According to DD-r2SCANH with spin-orbit coupling, BaB<sub>2</sub>C<sub>2</sub> [I4/mcm] has an excess of the least direct gap over the band gap by DD-r2SCANH of 0.27 eV.
At the DFT (r2SCAN) level, RuS<sub>2</sub> [Pnnm] (remark: with a line 86% as strong at 334 cm⁻¹) shows a strongest infrared line of 368 cm⁻¹.
At the r2SCAN+rVV10 level, CdGa<sub>3</sub>SnP<sub>5</sub> [P1] shows a magnetic moment of 0.0 μB/atom.
At the r2SCAN+U level, CsCuO [I4/mmm] (temperature: 300) shows a lattice thermal conductivity along c at 300 K by the Boltzmann equation in r2SCAN+U of 1.32 W/(m K).
At the Meep, on r2SCAN level, ordered Ba<sub>0.5</sub>Sr<sub>0.5</sub>OsIrB<sub>2</sub> [P-4m2] shows a wire-grid extinction ratio at 248 nm of 60.1 dB and a wire-grid transmittance at 248 nm of 41 %.
At the r2SCAN+U level, CaGdTiMoO<sub>6</sub> [P2<sub>1</sub>] shows a bulk modulus of 152 GPa.
At the DFT (r2SCAN) level, MoBO3 [P6322] shows a magnetic moment of 0.0 μB/atom.
At the r2SCAN+rVV10 level, the (001) surface of NaSb5Te8 [P2/m] shows a surface energy of 0.2 J/m2.
At the r2SCAN, for the best-conducting or the mean polarisation level, TiW3Re2 [P-3m1] (remark: above a zero of ε1 at 0.59 eV that is too damped to count) shows an energy of the lowest plasmon for the best-conducting or the mean polarisation of 16.11 eV.
According to vdW-DF3-opt2, Ta<sub>2</sub>In<sub>2</sub>CS<sub>2</sub> [R-3m] has a formation energy of -0.7 eV/atom.
According to r2SCAN+rVV10, the (111) surface of Pd3Se4 [Fd-3m] has a work function of 5.0 eV.
According to r2SCAN+rVV10, CsRbCdSiSe<sub>4</sub> [C2/c] has a volume of 32 Å³/atom.
At the DFT (r2SCAN) level, BaTa3Nb5O14 [Pmc21] shows a volume of 12 Å³/atom.
At the DFT (r2SCAN) level, Bi<sub>8</sub>SiF<sub>6</sub> [C2/c] shows a formation energy of -1.5 eV/atom.
At the r2SCAN+rVV10 level, a (110)-oriented Ag<sub>3</sub>TaTe<sub>4</sub> surface [P-43m] shows a surface energy of 0.5 J/m2.
According to r2SCAN, for the best-conducting or the mean polarisation, SrPd<sub>2</sub>Al<sub>2</sub> [I4/mmm] (remark: above a zero of ε1 at 4.27 eV that is too damped to count) has an energy of the lowest plasmon for the best-conducting or the mean polarisation of 12.86 eV.
According to Boltzmann equation in r2SCAN+U, WOF<sub>2</sub> [I4/m] (temperature: 300) (remark: without scattering by spins) has a mean lattice thermal conductivity at 300 K by the Boltzmann equation in r2SCAN+U of 8.93 W/(m K), a lattice thermal conductivity in r2SCAN+U at 300 K in the worst direction of 7.65 W/(m K) and a ratio of the lattice thermal conductivity in r2SCAN+U at 300 K in the best direction to that in the worst of 1.5.
According to Boltzmann equation in r2SCAN, MnGeO4 [Cmmm] (temperature: 300) (remark: without scattering by spins) has a mean lattice thermal conductivity at 300 K by the Boltzmann equation in r2SCAN of 45.32 W/(m K), a lattice thermal conductivity in its worst direction at 300 K by the Boltzmann equation in r2SCAN of 31.10 W/(m K) and a ratio of the best direction's lattice thermal conductivity to the worst's at 300 K by the Boltzmann equation in r2SCAN of 2.10.
According to DFT (r2SCAN), Ta<sub>3</sub>C<sub>2</sub> [P-3m1] has a magnetic moment of 0.0 μB/atom.
According to r2SCAN+rVV10, a (100)-oriented Li<sub>7</sub>Cu<sub>3</sub>AlGe<sub>4</sub> surface [P-43m] has a surface energy of 1.2 J/m2.
At the r2SCAN+rVV10 level, LaTiSiO<sub>4</sub>N [Cc] shows a cohesive energy of 6.87 eV/atom.
According to perturbation theory (r2SCAN), ordered Tl<sub>2</sub>SiTe<sub>2.5</sub>Se<sub>0.5</sub> [C2] has an electronic permittivity, as AMSET was given it of 9.1.
At the DFT (r2SCAN) level, MoSi2-type FeAl<sub>2</sub> shows a density of 4.81 g/cm³, an energy above competing phases of -21 meV/atom, a cohesive energy of 4.21 eV/atom and a states at Fermi level of 0.01 per eV per atom.
At the DFT (r2SCAN) level, ZnAl<sub>10</sub>O<sub>16</sub> [R3m] shows a formation energy of -3.2 eV/atom.